Compound & System & Functional & Remark & Gain in potential energy (at 161.4 fs) [eV] & Gain in potential energy (at 203.4 fs) [eV] \\
\hline
chlorinated monoclinic HfO2(-111), with 2.3 terminal Cl and 6.9 bridging Cl per nm² & one impact of a neutral 15 eV Ar atom, incident along the normal, aimed at a point 0.1 Å from the highest Hf atom, on a line that passes 0.10 Å from Hf at the top and 1.27 Å from O 1.5 Å below the top, slab at 0 K, depths below the host's highest atom, negative above it & r2SCAN molecular dynamics & one trajectory, not a mean & 5.47 & 6.01 \\